DFT results

HSE06 + SOC gives conduction electrons in trigonal Sn₂Sb₂Te₅ (No. 164) a thermopower at 900 K for a doping level of 1e+19 cm⁻³ of 25 uV/K and a thermopower at 900 K for a doping level of 1e+20 cm⁻³ of -184 uV/K.
HSE06 + SOC gives holes in LiH2C5O4 (P-1) (remark: The holes are so heavy that they may hop rather than move in bands, which the calculation assumes) a thermopower at 900 K for a doping level of 1e+18 cm⁻³ of 797 uV/K, a thermopower at 900 K for a doping level of 1e+19 cm⁻³ of 599 uV/K, a thermopower at 900 K for a doping level of 1e+20 cm⁻³ of 400 uV/K and a thermopower at 900 K for a doping level of 1e+21 cm⁻³ of 199 uV/K.